First-principles data

Compound & Space group & Case & Functional & Remark & Result \\
\hline
head-to-tail 90° (011) domain wall in Pca2_1 HfO$_{2}$ containing the Y_Hf–V_O defect complex & - & a twin that exchanges b and c, by the operation (a,c,b), charge +1, defect at (0.5, 0, 0.5) and (0.25, -0.25, 0.75) of the non-polar parent's cell, 3-fold O site, one defect per 74 Å² of wall & HSE06 on r2SCAN+rVV10 geometries & not checked against measurements; the periodic cell distorts the wall's potential step; the wall slides freely from some places; uncorrected for its images' field, which can attract the wall & E$_{b}$ to the domain wall (positive if attractive) 0.878 eV \\
bare (0001) face of ruthenium & - & reaction Ru(EtCp)(dmpd) → C14H19Ru* + H* (by C-H scission; Ru(EtCp)(dmpd) = (2,4-dimethylpentadienyl)(ethylcyclopentadienyl)ruthenium) at a full inhibitor layer of butanethiol (bound by BuSH → C4H9S* + ½ H2; 5.7 per nm²), less one molecule per cell,, 1.57 nm² cell, gas at 10 Pa & transition-state theory on rev-vdW-DF2//r2SCAN+rVV10 & not checked against measurements; a higher saddle may lie on the way; with estimated vibrations & Arrhenius activation energy of the surface reaction starting from the adsorbed state at 250 °C 2.52 eV; log10(k/s⁻¹) from the adsorbed state at 250 °C -10.3; log10 of the reverse rate constant in s⁻¹ at 250 °C 10.0; decadic logarithm of the reaction probability per incident molecule at 250 °C -25.0 \\
[Ru(NH$_{3}$)$_{5}$(H$_{2}$O)]3+ = [Ru(NH$_{3}$)$_{5}$(OH)]2+ + H+ (aqueous) & - & - & LC-ωPBE-D3(BJ)/SMD//B3LYP-D4 with no outer waters and a literature proton hydration energy & the same calculation in ωB97M-V/SMD missed its lab check; the method's mean absolute error on like measurements is 4.1 log units & −log₁₀ K$_{a}$ (T = 25 °C) 1.8 \\
N_i in the W(110)/a-SiO$_{2}$/W(110) stack with 1.8 excess O per nm² & - & 1.3 Å from the electrode's outer plane at interface 1, 8.8×10¹³ per cm² & LAK & one site in one model & Bader electrons gained by the electrode from the defect -0.53; net atomic charge of N from Bader analysis -1.82 e \\
hexagonal NbSi$_{2}$ (niobium disilicide) & P6$_{2}$22 & freestanding 0.44-nm-thick (0001)-oriented thin film, 2 atomic layers, 300 K, current along [10-10] & PBEsol on rescaled r2SCAN geometries & not checked against measurements & ballistic-limit G/W 4.42 G₀/nm; Sharvin conductance per unit area 0.784 ×10¹⁵ S/m²; per-area ballistic conductance ratio (G/A)/(G/A)_bulk 2.25; conductivity normalised by its bulk value at the same constant τ 2.96 \\
N-for-B substitution in a suspended h-BN monolayer & - & - & rev-vdW-DF2 & - & stable defect charge q (E$_{F}$ = midgap) 0.00 e \\
gaseous CdMe2 & - & name: dimethylcadmium & ωB97M-V//ωB97X-D3(BJ) & - & energy change of the cation on relaxation from the neutral geometry -0.43 eV \\
Si (silicon) & - & O$_\text{i}$–Va$_\text{Si}$ pair, net spin 1 μB at charge +1 and 0 μB at charge 0 & HSE & a lower electronic state was found; from an extrapolated curve; such values missed their lab check & Franck–Condon shift d$_{FC}$ in charge state +1, from the geometry of charge state 0 0.66 eV \\
pristine TiN(100) & - & dicarbonyl(methylcyclopentadienyl)(nitrosyl)molybdenum adsorbed on a full inhibitor layer of bis(dimethylamino)dimethylsilane (bound by SiMe2(NMe2)2 → SiC4H12N* + C2H6N*; 1.1 per nm²), 1.78 nm² cell & rev-vdW-DF2//r2SCAN+rVV10 & not checked against measurements; it binds more strongly between the inhibitors & adsorption energy for molecular (undissociated) adsorption, negative if favourable -0.97 eV \\
SiO$_{2}$ on (110) silicon & - & Si dangling bond (backed by three Si, a centre of the Pb family) near the interface, 0.9 Å into the Si from interface 1, total charge 0, reaction: Si• + H2 → Si-H + H & r2SCAN+rVV10 + transition-state theory with a kT/h prefactor & one path at one site in one model; the released atom ends up bonded, not free; the same calculation in HSE06 missed its lab check & decadic logarithm of the forward rate constant in 1/s, corrected for zero-point energy, at 125 °C 2.2; decadic logarithm of the forward rate constant in 1/s, corrected for zero-point energy, at 400 °C 6.8; log10 k$_{r}$ (s⁻¹, ZPE-corrected, T = 125 °C) 4.1; log10 k$_{r}$ (s⁻¹, ZPE-corrected, T = 400 °C) 7.9 \\
the gas-phase dissociation LaCl2(SMe)⁻ → LaCl2⁻ + SMe & - & - & ωB97M-V//ωB97X-D3(BJ) & not checked against measurements & energy of dissociation at 0 K 3.71 eV \\
In-Ga-O in the amorphous phase (In:Ga at. ratio 1:2) & - & O atom (bonded to 1 In and 2 Ga; 3.71 Å from the defect) at an O vacancy (charge 0; the missing O was bonded to 1 In and 2 Ga; nearest metals Ga at 1.4 Å, Ga at 2.0 Å, In at 2.1 Å, Ga at 3.4 Å and Ga at 3.4 Å) & HSE06 on r2SCAN geometries & such values missed their lab check; a learned potential made the glass & C_Q (e²qQ/h) of ¹⁷O -4.79 MHz \\
the gas-phase reaction Sc(triaz)3 → Sc(triaz)2 + triaz & - & triaz: 1,3-diisopropyltriazenido & PBE0-D3(BJ) & not checked against measurements; the functionals disagree widely & bond dissociation enthalpy (BDE) at 298 K 436.2 kJ/mol; reaction entropy at 298 K and 1 bar 279 J/(mol K) \\
isolated neutral Al–Sn atom pair & - & lowest electronic state found, head-on collision, by centre-of-mass energy & scalar-relativistic CCSD(T) & not checked against measurements & minimum internuclear distance at a collision energy of 1000 eV 0.536 Å \\
gas-phase reaction Mo(NMe2)6 + H2O → Mo(NMe2)5(OH) + HNMe2 & - & - & PBE0-D3(BJ) & - & absolute wavenumber of the transition state's imaginary normal mode 263 1/cm; d(O-H) of the breaking bond in the transition state 1.280 Å; d(Mo-N) of the breaking bond in the transition state 2.392 Å; N-H distance of the forming bond at the TS 1.150 Å; Mo-O distance of the forming bond at the TS 2.572 Å \\
a-In-Ga-Zn-O (In:Ga:Zn = 5:1:3) containing an F_i defect & - & at a site where it rests at charge -1 as a fluoride ion, with F bonded to Ga at 2.01 Å, In at 2.24 Å, Zn at 2.44 Å, Fermi level at the conduction band minimum, against ½F2 & HSE & a learned potential made the glass; not checked against measurements; one site in one model & defect formation energy E^f[X^q] for q = -1 -3.09 eV \\
α-cristobalite SiO$_{2}$(101) with 4.9 × 10¹⁴ NH$_{2}$ groups per cm² & - & reaction N-H* + Si2Cl6 → N-Si(SiCl3)Cl2* + HCl (first ligand exchange; SiCl3 = trichlorosilyl), 1.63 nm² cell & ωB97M-V//r2SCAN+rVV10 with a CCSD(T) cluster correction & r2SCAN+rVV10 missed its lab check on barriers; a higher saddle may lie on the way; the surface is metastable, as it has a lower form & barrier height referenced to the adsorbed state 0.51 eV; ΔE$_{TS}$ with reactants at infinite separation as reference -0.38 eV; E$_{a}$,rev (from adsorbed products) 0.33 eV; maximum uphill energy along the full pathway through desorption, from any state to any later one 0.51 eV \\
TS of the ligand exchange Pt(CH$_{2}$CHCH$_{2}$)$_{2}$(g) + Al(CH$_{3}$)$_{3}$(g) → Pt(CH$_{2}$CHCH$_{2}$)(CH$_{3}$)(g) + Al(CH$_{2}$CHCH$_{2}$)(CH$_{3}$)$_{2}$(g) & - & singlet path & ωB97X-D3(BJ) & - & d(Pt–C) of the breaking bond 2.13 Å; Mayer bond order of the scissile platinum–carbon bond 1.28; d(Al–C) of the breaking bond 2.22 Å; Mayer bond order of the scissile aluminum–carbon bond 0.58; incipient Pt–C bond distance 2.25 Å; forming-bond Pt-C Mayer BO 0.51 \\
N in the Σ = 5 (210) symmetric tilt boundary of fcc Cu, tilt axis [001] & - & 1.17 solute atoms per nm² & RPBE & the same calculation in r2SCAN missed its lab check & impurity segregation energy at its preferred segregation site, relative to its preferred site in bulk copper (negative if bound) -0.61 eV \\
rutile TiO2 with 1 Zr for Ti in 8 formula units & - & (101) film clamped to the lattice of IrO2, space group P-1, the ideal rutile cell's axes & r2SCAN+rVV10 & not checked against measurements; for one orientation of the dopants & a-axis lattice constant 4.648 Å; b-axis lattice constant 4.474 Å; c lattice parameter 3.005 Å; formula unit volume V$_{fu}$ 31.24 Å3; maximum lattice angle deviation from 90° 1.3 ° \\
anatase TiO2 with 1 Ba for Ti and 2 Ta for Ti in 16 formula units & - & lowest arrangement found, stress-free, space group P1 & r2SCAN+rVV10 & not checked against measurements & shortest unit-cell edge 3.786 Å; length of the intermediate cell axis 3.804 Å; longest cell parameter 10.204 Å; formula unit volume V$_{fu}$ 36.72 Å3; maximum atomic displacement from ideal positions 0.90 Å \\
Al(acetylacetonate)Cl$_{2}$/CoAl(110) (Al/Co-terminated) & - & acac: acetylacetonate & detailed balance with unit sticking on r2SCAN+rVV10//rev-vdW-DF2 & the same calculation in rev-vdW-DF2 missed its lab check on binding energies; the slab's lower magnetic state isn't used & log10 of the desorption rate constant in s⁻¹ at 200 °C -6.5; log10 of the desorption rate constant in s⁻¹ at 300 °C -1.9; log10 of the desorption rate constant in s⁻¹ at 400 °C 1.3 \\
insertion channel of the gas-phase SiH$_{2}$ + TaI$_{5}$ reaction leading to Ta(SiH$_{2}$I)I$_{4}$ & - & - & PW6B95-D3(BJ)//ωB97X-D3(BJ) & the same calculation in ωB97M-V missed its lab check on transition metals' reaction enthalpies; the bond is only partly broken in the product & Δ$_{r}$H(298 K) -241.5 kJ/mol \\
180° domain wall parallel to (31$\bar{4}$0) in GaN (wurtzite, P6_3mc) & - & an IDB* with a kink every 3½ cells, whose step moves those kinks, at -3% biaxial strain across the polar axis & r2SCAN+rVV10 & - & avg. Ga bond length, mid-domain 1.915 Å; average bond length of Ga at the domain wall 1.906 Å; mean Ga bond length at the transition state for domain-wall motion 1.904 Å \\